Within harmonic transition-state theory on r2SCAN+rVV10//rev-vdW-DF2, H transfer from adsorbed Mo(N(CH$_{3}$)$_{2}$)4 to the surface to form Mo(CH$_{3}$NCH$_{2}$)(N(CH$_{3}$)$_{2}$)3* + H* on Mo(110) already covered with 14.3 Si atoms/nm² (surface cell area 1.75 nm²) (remark: the same calculation in rev-vdW-DF2 missed its lab check on clean surfaces' barriers) is found to have a log10 of the reactive sticking probability at 300 °C of 0.0.

Within r²SCAN, a Ga atom (neighbours O at 1.79, 1.82 and 1.88 Å; nearest metal Zn at 3.10 Å; 1.86 Å from the defect) with the most spin in its sphere at an O vacancy (charge +1; the missing O was bonded to 1 In, 1 Ga and 2 Zn; nearest metals Ga at 1.9 Å, Zn at 2.0 Å, In at 2.5 Å, Zn at 2.6 Å and Zn at 3.3 Å) in a-InGaZnO$_{4}$ (remark: a learned potential made the glass; it may ionize in a larger cell; this form is never the stable one in HSE06) is found to have a local s spin magnetization inside the PAW sphere of 0.057 electrons, a spin-up minus spin-down p occupancy of the atom's PAW sphere of 0.070 electrons and a d-orbital spin population in the atom's PAW sphere of 0.011 electrons.

Within HSE06 on r2SCAN geometries, a Zn atom (bonded to 4 O; to 5 O without the defect; 3.29 Å from the defect) at interstitial H (charge -1; as a hydroxyl; nearest metals Ga at 2.4 Å, Ga at 2.6 Å, Zn at 2.6 Å, In at 2.7 Å and In at 2.8 Å) in amorphous indium gallium zinc oxide with an atomic ratio of In:Ga:Zn = 5:1:3 (remark: such values missed their lab check; a learned potential made the glass; it may ionize in a larger cell; metals trap two of the electrons, and in HSE06 such forms are almost never as stable as charge +1; includes a lasting rearrangement of the glass) is found to have a ⁶⁷Zn NQCC (C_Q) of -16.0 MHz.

Within ωB97M-V//ωB97X-D3(BJ), the gas-phase dissociative ionization e⁻ + SnCl2(NCMe) → SnCl(NCMe)⁺ + Cl + 2 e⁻ (NCMe: acetonitrile) (remark: not checked against measurements) is found to have a minimum energy thermochemically required for the reaction at 0 K of 9.98 eV.

Within a collision-limit estimate on PBE0-D3(BJ) with Lindemann falloff, the gas-phase reaction Al(CH2CHCH2)(C2H5)2 → Al(CH2CHCH2)(C2H5) + C2H5 (remark: not checked against measurements) is found to have a log10 of an upper bound on the rate constant in s⁻¹ at 300 °C, in 100 Pa of N$_{2}$ of -6.8.

the metathesis reaction HfCl$_{4}$ + Zn(C$_{2}$H$_{5}$)$_{2}$ → Hf(C$_{2}$H$_{5}$)Cl$_{3}$ + Zn(C$_{2}$H$_{5}$)Cl in the gas phase was studied in transition-state theory with Eckart tunneling on ωB97M-V//ωB97X-D3(BJ) (remark: not checked against measurements; part of the path wasn't followed, so the barrier may be higher; overstated, as the saddle lies below the reactants), where its log₁₀ of the second-order rate constant (cm³ molecule⁻¹ s⁻¹) in the infinite-pressure limit at 100 °C equals -12.9, its log₁₀ of the second-order rate constant (cm³ molecule⁻¹ s⁻¹) in the infinite-pressure limit at 200 °C equals -13.5, its log₁₀ of the second-order rate constant (cm³ molecule⁻¹ s⁻¹) in the infinite-pressure limit at 300 °C equals -13.8 and its log₁₀ of the second-order rate constant (cm³ molecule⁻¹ s⁻¹) in the infinite-pressure limit at 400 °C equals -14.0.

Within RPBE//rev-vdW-DF2, CH$_{3}$C(CH$_{2}$)OH(a) → CH$_{3}$C(CH)OH(a) + H(a) on RhAl(110)-Al/Rh (remark: not checked against measurements) is found to have a reaction energy E$_{rxn}$, non-interacting separate adsorbates of 0.02 eV.

Within rev-vdW-DF2//r2SCAN+rVV10, the reaction Zr* + F* + Hacac(g) → Zr(acac)* + HF(g) at a top Zr atom (originally bonded to 6 F) on β-ZrF4(-111) (1.80 nm² cell) (remark: not checked against measurements) is found to have a ligand uptake energy (negative = exothermic) of -0.25 eV.

Within r2SCAN-D4//ωB97X-D3(BJ), the gas-phase dissociative electron attachment e⁻ + AlCl2(OEt) → AlCl(OEt)⁻ + Cl (remark: not checked against measurements) is found to have a minimum energy thermochemically required for the reaction at 0 K of 3.20 eV.

the splitting of Ta(C$_{2}$H$_{5}$)Br$_{4}$* into TaBr$_{4}$* and C$_{2}$H$_{5}$* on the Al$_{3}$Ta(110) surface with aluminum as the outermost layer was studied in r2SCAN+rVV10//rev-vdW-DF2 (remark: this method puts whole depositions too far uphill), where its reaction energy E$_{rxn}$, non-interacting separate adsorbates equals -0.80 eV.

N on O's site next to a vacancy of O in monoclinic ZrO2 in P21/c (charge -1, on the O site with 4 Zr at 2.15 to 2.27 Å, atom: N with 4 Zr at 2.10 to 2.23 Å and 2 O at 2.58 to 2.69 Å, part of the defect) was studied in r²SCAN, where its ground-state q$_{Bader}$(N) equals -1.72 e.

Within r²SCAN, an O atom (bonded to 1 In and 3 Zn; 2.99 Å from the defect) at interstitial H (charge +1; as a hydroxyl; nearest metals Zn at 2.2 Å, Zn at 2.4 Å, Zn at 2.5 Å, Ga at 2.5 Å and In at 2.7 Å) in amorphous indium gallium zinc oxide with an atomic ratio of In:Ga:Zn = 1:1:2 (remark: not checked against measurements; a learned potential made the glass; without the cell's charged background, about 0.2 eV higher per unit of positive charge; with the core hole its sign may differ) is found to have an initial-state O 1s core-level shift (CLS) from the mean O binding energy in the defect-free film of 0.13 eV and an initial-state O 1s core-level binding energy shift relative to the same atom in the defect-free structure of 0.21 eV.

Bi atom adsorbed on the surface of a freestanding 1T-ZrS$_{2}$ monolayer was studied in HSE06 (remark: such values missed their lab check), where its trap level E$_{t}$ − E$_{v}$ (2+/1+) equals 1.04 eV, its trap depth E$_{c}$ − E$_{t}$ (2+/1+) equals 1.01 eV, its (+2/+1) transition level referenced to vacuum equals -6.06 eV, its trap level E$_{t}$ − E$_{v}$ (1+/0) equals 1.56 eV, its trap depth E$_{c}$ − E$_{t}$ (1+/0) equals 0.50 eV and its (+1/0) transition level referenced to vacuum equals -5.55 eV.

interstitial hydrogen near the interface between amorphous Al$_{2}$O$_{3}$ and the underlying amorphous InGaZn$_{4}$O$_{7}$ (1.5 Å inside a-Al$_{2}$O$_{3}$ from interface 2, coordinated by 1 O (q = +1) or 2 Al (q = -1)) was studied in HISS (remark: one site in one model; shallow levels aren't counted; its depth differs with its charge), where its only stable charge state within the gap of amorphous InGaZn$_{4}$O$_{7}$ equals 1 e.

the reaction CCCC* → CCC* + C* on Al/Co-terminated CoAl(110) was studied in rev-vdW-DF2 (remark: this method missed its lab check), where its transition-state energy relative to the adsorbed reactant equals 1.55 eV.

The reaction [C6H4N3]* + RuO4 → [C6H4N3]O2RuO2* at a full inhibitor layer of benzotriazole (bound by benzotriazole + OH* → C6H4N3* + H2O; 2.1 per nm²) on a-SiO$_{2}$ (4.1 OH/nm²) (at a gas pressure of 10 Pa, in a 1.45 nm² simulation cell) was studied in transition-state theory on r2SCAN+rVV10 (remark: not checked against measurements; one patch of a glass that a learned potential made; the slab has a lower form; with estimated vibrations), where its Arrhenius activation energy E$_{a}$ with the adsorbed state as initial state, T = 250 °C equals 0.72 eV, its log10 A (s⁻¹), reaction from the adsorbed state, 250 °C equals 12.0, its log10 k$_{fwd}$ (k$_{fwd}$ in s⁻¹, adsorbed reactant) at 250 °C equals 5.0, its log10 of the reverse rate constant in s⁻¹ at 250 °C equals 2.6 and its log₁₀ of the forward reaction rate per surface site (s⁻¹) at 250 °C, back reaction ignored equals -1.0.